First-principles data

Within DFT (PBEsol), cubic chromium silicide Cr3Si (Pm-3n) is found to have an electron-phonon-coupling-weighted log-average phonon energy of 33.4 meV, a clean-limit London penetration depth of 48 nm, a clean-limit coherence length of 2561 nm and a λ × mean-squared phonon energy of 413 meV².
Within DFT (PBEsol), L10 PtZn (P4/mmm) is found to have an electron-phonon-coupling-weighted log-average phonon energy of 12.1 meV and a λ × mean-squared phonon energy of 33 meV².
cubic tantalum hydride TaH2 (Fm-3m) was studied in DFT (PBEsol), where its electron-phonon-coupling-weighted log-average phonon energy equals 15.1 meV, its clean-limit London penetration depth equals 40 nm, its clean-limit coherence length equals 102 nm, its superconducting gap variation over the Fermi surface equals 33 % and its λ × mean-squared phonon energy equals 1449 meV².